Computed values

According to MS-B86bl, B27 TiSi has a D(E) averaged from about 0.4 eV below to about 0.4 eV above EF of 0.383 states/eV per atom.

According to r2SCAN meta-GGA, Tl₂K₂SeS [Pmc2₁] (1/1 SL) has a CBM effective mass of 0.57 m0.

At the PET-MAD-S 1.6 (machine-learned potential) level, Zr₂WSiGe [P2/m] (4/4 SL) shows a ΔEf of -0.70 eV atom⁻¹.

According to r2SCAN meta-GGA, intermetallic Zr₄RhAg [Cmmm] has a ΔEf of -0.34 eV atom⁻¹.